Crystal; Symmetry; Functional; Result
In2GeS; I-42d; r2SCAN+rVV10; "band centre from the valence band top (filled shells, Ge 4p) -1.89 eV; electrons per atom (filled shells, S 3p) 4.6; band centre from the valence band top (filled shells, S 3p) -3.54 eV"
CeNaCsBr6; P-31c; r2SCAN+rVV10; band centre from the valence band top (filled shells, Br 4p) -0.83 eV
Cs2Li2GeCl6; C2/m; r2SCAN+rVV10; band centre from the valence band top (filled shells, Cl 3p) -2.24 eV
ZnCeSr2S5; Cmc2_1; r²SCAN; band centre from the valence band top (filled shells, S 3p) -1.70 eV
PaHg2Cs3Se6; C2/m; r2SCAN+rVV10; "band centre from the valence band top (filled shells, Pa 5f) -0.76 eV; electrons per atom (filled shells, Se 4p) 4.8; band centre from the valence band top (filled shells, Se 4p) -1.41 eV"
BaGeS2; Pmc2_1; r2SCAN+rVV10; band centre from the valence band top (filled shells, S 3p) -2.21 eV
BaSb2Cl12; P1; r2SCAN+rVV10; band centre from the valence band top (filled shells, Cl 3p) -1.79 eV
Sn2Cd2AsP3; C2; r2SCAN+rVV10; "band centre from the valence band top (filled shells, As 4s) -10.65 eV; electrons per atom (filled shells, As 4p) 4.0; band centre from the valence band top (filled shells, As 4p) -2.44 eV; electrons per atom (filled shells, P 3p) 4.1; band centre from the valence band top (filled shells, P 3p) -2.70 eV"
KAsSeS; Cc; r2SCAN+rVV10; "band centre from the valence band top (filled shells, Se 4p) -2.09 eV; electrons per atom (filled shells, S 3p) 4.8; band centre from the valence band top (filled shells, S 3p) -1.62 eV"
stannite-type SnMgCu2Se4; -; r²SCAN; band centre from the valence band top (filled shells, Se 4p) -3.57 eV
argyrodite-type Ag7AsS6; -; r²SCAN; band centre from the valence band top (filled shells, S 3p) -3.09 eV
TlNaKI3; P2_1/m; r2SCAN+rVV10; band centre from the valence band top (filled shells, I 5p) -1.30 eV
CsMgPuS3; Cmcm; r2SCAN+rVV10; band centre from the valence band top (filled shells, S 3p) -2.75 eV
SnCaCs2Br6; Fm-3m; r2SCAN+rVV10; band centre from the valence band top (filled shells, Br 4p) -2.07 eV
TaCrBa2S6; Fm-3m; r²SCAN; band centre from the valence band top (filled shells, S 3p) -2.68 eV
Ag2Pb3Se4; C2/m; r2SCAN+rVV10; band centre from the valence band top (filled shells, Se 4p) -2.34 eV
PaCdCl6; R-3; r2SCAN+rVV10; band centre from the valence band top (filled shells, Cl 3p) -3.99 eV
Fr2LuAgBr6; Fm-3m; r2SCAN+rVV10; band centre from the valence band top (filled shells, Br 4p) -1.75 eV
CsAgHfSe3; P21/m; r2SCAN+rVV10; band centre from the valence band top (filled shells, Se 4p) -2.73 eV
VMnTlCl6; C2; r2SCAN+U+rVV10; "band centre from the valence band top (filled shells, V 3d) -2.09 eV; electrons per atom (filled shells, Cl 3p) 5.5; band centre from the valence band top (filled shells, Cl 3p) -2.73 eV"
CrBiRbCl6; C2; r2SCAN+U+rVV10; "band centre from the valence band top (filled shells, Cr 3d) -1.87 eV; electrons per atom (filled shells, Cl 3p) 5.5; band centre from the valence band top (filled shells, Cl 3p) -3.54 eV"
ScTlTe2; P6_3/mmc; r2SCAN+rVV10; "band centre from the valence band top (filled shells, Te 5s) -11.54 eV; electrons per atom (filled shells, Te 5p) 4.6; band centre from the valence band top (filled shells, Te 5p) -3.01 eV"
Bi2Po2Se; R-3m; r2SCAN+rVV10; band centre from the valence band top (filled shells, Se 4p) -2.65 eV
CdBiSe2Br; C2/m; r2SCAN+rVV10; "band centre from the valence band top (filled shells, Se 4p) -2.12 eV; electrons per atom (filled shells, Br 4p) 5.6; band centre from the valence band top (filled shells, Br 4p) -2.14 eV"
MnTl2LiBr6; P2_1/c; r2SCAN+U+rVV10; band centre from the valence band top (filled shells, Br 4p) -1.85 eV
CsKNbSeS2; P-1; r2SCAN+rVV10; "band centre from the valence band top (filled shells, Se 4p) -2.34 eV; electrons per atom (filled shells, S 3p) 4.7; band centre from the valence band top (filled shells, S 3p) -3.08 eV"
VMgTlCl6; C2/c; r2SCAN+U+rVV10; band centre from the valence band top (filled shells, Cl 3p) -2.49 eV
AcBaSbTe; R3m; r2SCAN+rVV10; band centre from the valence band top (filled shells, Te 5p) -2.19 eV
CmPoBr; P4/nmm; r2SCAN+rVV10; band centre from the valence band top (filled shells, Br 4p) -4.47 eV
TiTeSe4; P2/m; r2SCAN+rVV10; band centre from the valence band top (filled shells, Se 4p) -3.00 eV
MnRb2SiS4; Fddd; r2SCAN+rVV10; band centre from the valence band top (filled shells, S 3p) -2.43 eV
UK2Br5; Pnma; r2SCAN+U; band centre from the valence band top (filled shells, Br 4p) -3.18 eV